- substitutional gallium (Ga_Si) near the interface in an amorphous SiO₂-on-InGaZnO₄ stack, both layers amorphous, z = 5.7 Å into a-SiO₂ (z = 0 at interface 2), bonding neighbors: 4 O: HISS (remark: one site in one model; a metastable level in HSE06; the same calculation in HSE06 missed its lab check) Et − Ev (0/-1), a-InGaZnO₄ 1.24 eV
- hydroxylated (1̄11) face of monoclinic-phase HfO₂ bearing 2.3 terminal and 2.3 bridging OH groups per square nanometer, C atom (bonded to 3 H and C; one of 4 alike) of intact adsorbed SiH2(NEt2)2, θ = 0.57 nm⁻²: r2SCAN+rVV10 C-H bond distance 1.09 Å, bond distance R(C–C) 1.52 Å, z − z(top heavy atom of the adsorbate-free surface) 1.6 Å
- an N vacancy with added O near the interface of Al2O3 on Al0.25Ga0.75N(0001), 1.5 Å into the Al0.25Ga0.75N from interface 1, the Ga face, (0001), of Al0.25Ga0.75N against Al2O3: HSE06 (remark: one site in one model) net spin moment of the cell at charge +1 0.00 μ_B, distance from the O atom to its nearest bonded neighbor, Al, in the +1 charge state 1.928 Å, IAO-based partial atomic charge on O at total charge +1 -0.73 e
- amorphous In-Ga oxide (In:Ga = 1:5), In atom (bonded to 6 O; 3.01 Å from the defect) at interstitial H (charge -1; as a hydroxyl; nearest metals Ga at 2.4 Å, In at 2.6 Å, Ga at 2.7 Å, Ga at 2.9 Å and Ga at 2.9 Å): r2SCAN (remark: not checked against measurements; a learned potential made the glass; metals trap two of the electrons, and in HSE06 such forms are almost never as stable as charge +1; without the cell's charged background, about 0.2 eV higher per unit of positive charge; with the core hole its sign may differ) initial-state ΔBE(In 1s) vs. the In mean in the defect-free film -0.17 eV, In 1s binding energy shift without final-state effects, relative to the same atom in the absence of the defect 0.14 eV